Simulation summary

* AgPt3O (#147): r²SCAN formation energy -0.1 eV/atom
* Fe3TaSe5 (P21/m): r2SCAN+rVV10 net magnetic moment 0.0 μB/atom
* SnZn2Sb2 (#12): r2SCAN+rVV10 shear modulus 26 GPa, Young's modulus 66 GPa
* SnSb2Se3S (#62): r2SCAN+rVV10 net magnetic moment 0.0 μB/atom
* La2FeTiAsN3 (P4/nmm), (101) surface: r²SCAN surface energy 1.2 J/m2
* B3 BeSe: r²SCAN bulk modulus 80 GPa; vs observed: bulk modulus 92 GPa (zincblende)
* B3NO6 (#1): r²SCAN volume 14 Å³/atom
* ScLaSr2O5 (#15): r²SCAN net magnetic moment 0.0 μB/atom
* SiO2 (#122): r²SCAN bulk modulus 201 GPa; vs observed: SiO2 (amorphous, silica glass): bulk modulus 37 GPa
* LiV6OF23 (Cm): derived from the RPA on the spins' coupling (on r2SCAN+U's orbitals) lead of the best antiparallel order over parallel spins by the RPA 41 meV per magnetic atom
* PdTi2BaAs4 (#2): r²SCAN (remark: the magnetic order is undecided) largest atomic moment 0.25 μB, magnetisation 0.00 T, size of the spin polarisation at Fermi level 0.00 %, lead of parallel spins over the best other order -2 meV per magnetic atom
* TiAlS3 (#194): r2SCAN+rVV10 (remark: the magnetic order is undecided) net magnetic moment 0.0 μB/atom
* RuRhBiO6 (#9): r²SCAN density 8.03 g/cm³, energy above competing phases 31 meV/atom, cohesive energy 4.54 eV/atom, states at Fermi level 0.15 per eV per atom
* VTi3Mg4N8 (#166), double counting: fixed, bands: pbesol, kelvin: 600: PBEsol+DMFT at 600 K with a fixed double counting magnetic ions' share of the states at the poorer edge of the gap by DMFT, taken as 0 if there is no gap or a wide band sets it 0.00 %
* PmP2O6Br (#139): r2SCAN+rVV10 (remark: 4f levels left out) computed band gap 4.7 eV
* Zr2CuSi (I-4m2): r²SCAN (remark: the magnetic order is undecided) largest atomic moment 0.23 μB, magnetisation 0.00 T, size of the spin polarisation at Fermi level 0.00 %, lead of parallel spins over the best other order -1 meV per magnetic atom
* FeCs3I2Br3F (#7): r2SCAN+U density 4.02 g/cm³, energy above competing phases 72 meV/atom
* fluorite-type SrF2, (111)-oriented surface: r²SCAN ionization energy 8.1 eV; vs observed: SrF2 (Fm-3m): ionisation energy 10.96 eV (printed as work function, Fermi energy plus half the gap)
* TiPtYTe5 (#12): r2SCAN+rVV10 (remark: the magnetic order is undecided) net magnetic moment 0.1 μB/atom
* Al2GeO5 (Cmcm): r²SCAN volume 10 Å³/atom
* CuMnC2O6 (#13): r2SCAN+U volume 10 Å³/atom
* WV (#221): r²SCAN shear modulus 61 GPa
* NiYCaF7 (#186): r2SCAN+U density 3.19 g/cm³, energy above competing phases 194 meV/atom
* Sn2B2O7 (C2/m), (021) surface: r²SCAN surface energy 0.9 J/m2
* MoSrN2 (#33): r²SCAN bulk modulus 99 GPa
* ScSr4O5 (#164): r²SCAN formation energy -3.0 eV/atom
* FeKO2 (#15): r2SCAN+U computed band gap 2.8 eV
* Al2CS (#164): derived from diffusion Monte Carlo on cohesion (with LDA's fixed nodes) and from the RPA on formation and cohesion (on r2SCAN's orbitals) shortfall of the RPA's cohesive energy 0.28 eV per atom
* Sc6Ni8Rh8Si7 (Fm-3m), (331) surface, no spin: r²SCAN surface energy 2.1 J/m2
* Sr5GeAs2 (#63): r²SCAN volume 33 Å³/atom
* Co2ZrY2 (#127): PBEsol density 6.58 g/cm³, energy above competing phases 89 meV/atom, states at Fermi level 0.74 per eV per atom
* Fe2NiSe3 (#67): r2SCAN+rVV10 formation energy -0.3 eV/atom